DFT results

compound	space group	system	functional	remark	result
Co3NiPt2Si3	P3m1	Bi-on-Si substitution (next to 7 Co and 1 Pt), 1 in 12	r²SCAN+rVV10+SOC	-	DOS within ~0.4 eV of EF 0.571 states/eV per atom
HfNi2Si2	I4/mmm	Cu substituting for Ni, 10% Cu	r²SCAN-L	-	DOS within ~0.4 eV of EF 0.493 states/eV per atom
CoFe4Mn3	C2/m	-	DFT-r2SCAN	doubtful: the cell may not be fully relaxed	DOS within ~0.4 eV of EF 0.837 states/eV per atom; electron spin polarization in an energy window around EF -46.61 %; largest local magnetic moment (spin contribution) 3.522 Bohr magnetons
tantalum monoboride	Cmcm	Nb-on-Ta substitution, 25% Nb	DFT (LDA)	-	DOS within ~0.4 eV of EF 0.228 states/eV per atom
Fe5Si3	P63/mcm	Pd substituting for Si, 16.7% Pd	DFT-r2SCAN	-	DOS within ~0.4 eV of EF 0.613 states/eV per atom; electron spin polarization in an energy window around EF -52.34 %; total magnetic moment per cell 21.8 Bohr magnetons; largest local magnetic moment (spin contribution) 2.744 Bohr magnetons
AgSc2Si2	P4/mbm	-	DFT-PBEsol	-	DOS within ~0.4 eV of EF 0.492 states/eV per atom
Cu3Ag3Sn2Sb2	Pm	-	AM05	doubtful	DOS within ~0.4 eV of EF 0.386 states/eV per atom
Al6BaRh	P4/mmm	neutral Al-on-Rh antisite defect, 32-atom cell	DFT-r2SCAN	-	DOS within ~0.4 eV of EF 0.305 states/eV per atom